Formula & Space group & Theory & Result \\
\hline
tetragonal ordered Mg$_{0.5}$Hg$_{0.5}$Te & #115 & r²SCAN with spin–orbit coupling & spin-orbit split-off energy 0.78 eV; spin-orbit-induced spin splitting in the valence band 0.00 meV; valence-band spin-splitting constant 0.23 eV Å; conduction band spin-splitting energy 0.00 meV \\
ZnGeAsP & I212121 & r²SCAN with spin–orbit coupling & spin-orbit split-off energy 0.20 eV; spin-orbit-induced spin splitting in the valence band 2 meV; valence-band spin-splitting constant 0.21 eV Å; conduction band spin-splitting energy 0.00 meV; conduction-band spin-splitting coefficient α 0.12 eV Å \\
rhombohedral Cd1 In1 Sb1 Te1 & #160 & r²SCAN with spin–orbit coupling & spin-orbit split-off energy 0.70 eV; spin-orbit-induced spin splitting in the valence band 0.00 meV; conduction band spin-splitting energy 7 meV; conduction-band spin-splitting coefficient α 0.92 eV Å \\
tetragonal Cd2 Ge1 Te4 & #82 & r²SCAN with spin–orbit coupling & spin-orbit split-off energy 0.79 eV; spin-orbit-induced spin splitting in the valence band 0.00 meV; valence-band spin-splitting constant 0.30 eV Å; conduction band spin-splitting energy 0.00 meV; conduction-band spin-splitting coefficient α 0.23 eV Å \\